First-principles data

At the rev-vdW-DF2 level, the reaction Ir(C2H4)2(Cp)* → Ir(C2H4)(Cp)* + C2H4* on Ir(111) precovered with 5.0 O per nm² (1.61 nm² cell) shows a Ir-C distance in the transition state (breaking bond) of 3.36 Å, a magnitude of the transition state's imaginary frequency (rigid slab) of 43 cm-1, a net Bader charge on the adsorbate in the transition state of 0.16 e and a zero-point correction to the forward barrier of -0.14 eV.